{"formula": "Al₆CoNi₃Ru₂", "sg": "#156", "case": "neutral V_Ni (site 1 of 3), 36-atom cell, μ_i = μ_i(pure element)", "xc": "MACE-MPA-0 (machine-learned potential)", "formation energy [eV]": 1.04}
{"formula": "CV₂", "sg": "#164", "case": "Bi_V, on 1 of 18 sublattice sites", "xc": "MS-B86bl", "remark": "doubtful: it includes the strain energy of another functional's geometry", "substitution energy [eV]": 5.27}
{"formula": "BaLaAu4", "sg": "I-4m2", "case": "(100) surface, 6.3 Å film", "xc": "HISS", "remark": "doubtful: it includes the strain energy of another functional's geometry", "surface energy [J/m²]": 0.79}
{"formula": "CaPd2Au4", "sg": "I4/mmm", "xc": "r2SCAN+SOC", "density of states within about 0.4 eV of the Fermi level [states/eV per atom]": 0.350}
{"formula": "Al₄PtSi", "sg": "#123", "xc": "HSE06", "density of states within about 0.4 eV of the Fermi level [states/eV per atom]": 0.235}
{"formula": "perovskite CrO₃Sc", "xc": "r2SCAN+rVV10", "remark": "not the ground state", "calculated widest gap near the Fermi level [eV]": 2.313, "calculated gap between filled and empty levels [eV]": 2.313}
{"formula": "AgAs₂NaRa", "sg": "#22", "xc": "r²SCAN", "volume [Å³ per atom]": 25.7}
{"formula": "GdTaO4", "sg": "P2/c", "xc": "HSE06", "calculated widest gap near the Fermi level [eV]": 5.718, "calculated gap between filled and empty levels [eV]": 5.718, "largest spin moment on one atom [μB]": 6.940}
{"formula": "C₂HfSi₂Ti₃", "sg": "#6", "case": "neutral V_Si (10-fold site), supercell of 32 atoms", "xc": "PBEsol", "density of states within about 0.4 eV of the Fermi level [states/eV per atom]": 0.455}
{"formula": "Heusler NbNi₂Sn", "xc": "PET-OMat-S (machine-learned potential)", "formation energy [eV per atom]": -0.21}
{"formula": "FeCo3Pt", "sg": "P21/m", "case": "(010) surface, 7.2 Å film", "xc": "EV93", "work function [eV]": 4.06}
{"formula": "Na2GaI3", "sg": "C2/m", "case": "Se substituting for I (site 1 of 2), 1 in 15", "xc": "PBEsol", "calculated widest gap near the Fermi level [eV]": 1.876, "calculated gap between filled and empty levels [eV]": 0.097}